tetragonal LiCrO2 (P4/mmm) / derived from harmonic phonons (r2SCAN+U, with PBE+U's Born charges) / harmonic volumetric heat capacity at 298 K (r2SCAN+U): 3.62 MJ/(m³·K)
orthorhombic FeHF4 (Imma) / derived from harmonic phonons (r2SCAN+U, with PBEsol+U's Born charges) / harmonic volumetric heat capacity at 298 K (r2SCAN+U): 3.30 MJ/(m³·K)